Simulation summary

DFT-r2SCAN gives tetragonal RuMnZr₂ (space group P4/mmm, #123) a CIE 1976 lightness of 79, an a* (CIELAB colour) of 3, a yellowness (b*) of 5 and a chroma C* of 6.
DFT-r2SCAN gives Rh3GaAl2 (space group P4/mmm) a K0 of 216 GPa.